DFT results

chalcostibite copper antimony disulfide, under 3 GPa by r2SCAN -> average electron effective mass 0.85 m0
BiScNa₂Se₂S₂ (space group P2/m, No. 10), +0.5% isotropic strain within the (001) plane by LAK (remark: doubtful) -> average electron effective mass 0.85 m0